DFT results

When the elementary step cyclo[CH(SiI2)CHCHCHCH]* → cyclo[CH(SiI)CHCHCHCH]* + I* on h-MoSi2(10-11) with Si termination is calculated with rev-vdW-DF2 (remark: this method missed its lab check; the surface itself rearranges; the saddle has no imaginary mode on a rigid slab; the barrier may be too low, as DFT didn't follow the whole path), the activation energy from the adsorbed reactant is 0.15 eV.

When the Cd_Ga–H_i center in wurtzite GaN [No. 186] (lowest formation energy configuration for each q) is calculated with HSE06 (remark: not checked against measurements), the relaxation volume in charge state 0 is 11.1 Å³, the strain derivative of the formation energy in charge state 0 under tensile biaxial strain in the (001) plane is -196 meV/%, the lowest slope of formation energy vs. tensile strain among defect orientations, uniaxial stress along [100], charge 0 is -92 meV/% and the rate of change of the formation energy with uniaxial-stress tensile strain along [100], q = 0, highest value over orientations is -54 meV/%.